Calculated properties

Within r²SCAN+rVV10, the tetragonal (P42/nmc) phase of HfO2 doped with Y on 12.5% of cation sites, with 3.12% of the O sites vacant for charge compensation (-2% biaxial strain relative to the polar phase's (111) plane, lowest-energy orientation for this phase, one Hf28Y4O62 SQS cell) (remark: the tetragonal cell is distorted, and is tetragonal only on average) is found to have an effective coordination number of Y of 7.7, a mean bond length of Y of 2.321 Å, an effective coordination number of Hf of 6.8, a mean bond length of Hf of 2.133 Å, an effective coordination number of O of 3.5 and a mean bond length of O of 2.151 Å.